Calculations on the (10-10) surface of ScGaO3 [P63/mmc] (8.6 Å film) with SevenNet-0 (machine-learned potential) yield a surface energy per unit area of 0.70 J m-2.
Calculations on a neutral Zr-on-Al antisite in Zr6RhAl2 [P-62m] (27-atom cell, from the pure elements) with vdW-DF (remark: doubtful: it includes the strain energy of another functional's geometry) yield a ΔE$_f$ of 1.47 eV.
With r²SCAN+rVV10, we obtain for a neutral Mn vacancy defect (VMn) in Fr$_2$MnCl$_4$ [I4/mmm, tetragonal] (simulation box of 28 atoms) a calculated largest gap near E$_F$ of 1.579 eV and a calculated HOMO-LUMO gap of 0.320 eV.
With HSE06 hybrid DFT, we obtain for Cd$_2$HgSe$_2$Te (010) [Cm, monoclinic] (film thickness 11.0 Å) a calculated band gap of 1.65 eV.
With DFT (PBEsol), we obtain for Sc$_4$RhGa$_3$ (110) [P4/mmm, tetragonal] (film thickness 9.3 Å) a work function of 3.88 eV.
With rVV10, we obtain for a two-dimensional crystal of LaH$_2$I [R$\bar{3}$m, rhombohedral] (1L nanosheet) a formation energy per atom of -1.09 eV/atom.
With DFT (PBEsol), we obtain for a neutral Sc-on-Ag antisite in ScAgZn2 [Fm-3m] (32-atom cell, from the pure elements) a ΔE$_f$ of 0.26 eV.
With HSE06+D3(BJ), we obtain for a substitutional Gd impurity at the vanadium site ($\mathrm{Gd_{V}}$) (9-fold site) in beta-V$_2$O$_5$ [P2$_1$/m, monoclinic] (substitution level 1/8) (remark: doubtful: it includes the strain energy of another functional's geometry) a substitution energy of -0.71 eV.
Calculations on CrNiP [P$\bar{6}$2m, hexagonal] with DFT (PBEsol) yield a lattice parameter a of 5.692 Å and a c-axis length of 3.495 Å.
Calculations on the (110) surface of NbCr [Pm-3m] (4.3 Å film) with DFT (PBEsol) yield a surface energy per unit area of 2.72 J m-2.
With mTASK, we obtain for AgCdHgAlTe$_4$ [I$\bar{4}$, tetragonal] a hole effective mass (harmonic mean over directions) of 0.368 m_e.
Calculations on a substitutional Bi impurity at the Mg site (BiMg) (site 1 of 3) in Mg$_3$CdZn$_2$S$_6$ [Cm, monoclinic] (substitution level 1/9) with HSE06 hybrid DFT (remark: doubtful) yield a calculated largest gap near E$_F$ of 1.299 eV.
With optPBE-vdW, we obtain for PtPdTe$_2$Se$_2$ (010) [Pc, monoclinic] (film thickness 6.5 Å) a conduction band minimum below the vacuum level of 4.90 eV.
With DFT-LDA, we obtain for the (110) surface of TiNi2Ga [P4/mmm] (4.3 Å film) a work function of 4.32 eV.
With r2SCAN meta-GGA, we obtain for a neutral Si vacancy defect (VSi) (4-fold site) in Pt$_2$GeSi$_2$ [P$\bar{1}$, triclinic] (simulation box of 30 atoms) an avg. 1NN radial relaxation around the defect (+ outward, − inward) of 0.061 Å and a largest displacement magnitude among host-lattice atoms of 0.118 Å.
With WC, we obtain for Sr$_4$Mg$_5$La (110) [P4/mmm, tetragonal] (film thickness 11.5 Å) (remark: doubtful: it includes the strain energy of another functional's geometry) a surface energy per unit area of 0.72 J m-2.